Computed values

Compound  System  Method  Remark  Segregation energy from the film's middle (negative if favorable) [eV per Lu]
T-phase (P42/nmc) ZrO$_{2}$ (101) film with 6 layers of metal ions and vacuum on both sides  indexed to lattice parameters 3.6, 3.6 and 5.2 Å, clean slab, each 45 Å² surface cell containing 1 O vacancy and 2 Lu on second-cation-layer Zr sites  one-shot HSE06 on r2SCAN+rVV10 orbitals and geometries  the same calculation in r2SCAN+rVV10 missed its lab check; the doped film is only metastable with the dopants in the middle  -0.449